Calculated properties

La4AsO2 (I4/mmm) | r2SCAN+rVV10 | average volume per atom: 23.2 A^3/atom
AgF4NO (P2_1/c) | HSE06 hybrid DFT | computed energy band gap: 4.01 eV
SbAsSe4 (P21/c) | r2SCAN+rVV10 | computed direct band gap: 0.94 eV
K2O4Pt (I4/mmm) | r2SCAN meta-GGA | ρ: 4.16 g/cm^3 | signed distance to the hull of all other phases (positive above): 221 meV/atom | atomisation energy per atom: 3.56 eV per atom
Mn2VSbTe2 (Cmcm) | r2SCAN+rVV10 | ferromagnetic stabilization energy at fixed geometry: -93.3 meV per magnetic atom | shift in FM stabilisation energy relative to antiparallel order for each 1% of volume expansion: 3.23 meV per magnetic atom | ratio of magnetic moment magnitudes, parallel to antiparallel spin order: 1.02
BaO3V (P6_3/mmc) | r2SCAN meta-GGA | maximum local magnetic moment: 0.93 μ_B | magnetization: 0.09 T | abs(P(E_F)): 100 % | min(E_non-FM) − E_FM: 22 meV per magnetic atom
IrO5Sb2 (Pbcn) | r2SCAN+rVV10 | E_f: -1.07 eV per atom
Co3SiY (P4/nmm) | r2SCAN meta-GGA | E_f: -0.39 eV per atom
Na2Mg6(CO3)7 (P-3c1) | r2SCAN meta-GGA | E_f: -2.15 eV per atom
ferrosoferric oxide (Pmma) | r2SCAN+U (remark: the magnetic order is undecided) | maximum local magnetic moment: 3.91 μ_B | magnetization: 0.60 T | min(E_non-FM) − E_FM: -157.5 meV per magnetic atom; vs experiment: Fe3O4 (Fd-3m): ordered moment 3.82 μB (for Fe, A site, polarized neutron diffraction); Fe3O4 (magnetite, Fd-3m): saturation magnetisation 0.603 T (298 K)
O2PbTi (P4/mmm) | r2SCAN+U+rVV10 | E_f: -1.90 eV per atom
CaHf2MnSe6 (C2/m) | r2SCAN meta-GGA | average volume per atom: 26.3 A^3/atom
Al2F10NO2Rb3 (Pmm2) | HSE06 hybrid DFT | computed energy band gap: 3.75 eV
Nb2VO3 (P4mm) | r2SCAN meta-GGA (remark: the magnetic order is undecided) | maximum local magnetic moment: 1.26 μ_B | magnetization: 0.07 T | abs(P(E_F)): 16 %
Cr2Mn3H5 (P-3m1), (01-11) surface | r2SCAN meta-GGA | surface formation energy: 1.26 J m⁻²
As2BaHg2O8 (P-1) | r2SCAN meta-GGA | ρ: 6.32 g/cm^3 | signed distance to the hull of all other phases (positive above): 12 meV/atom | atomisation energy per atom: 3.88 eV per atom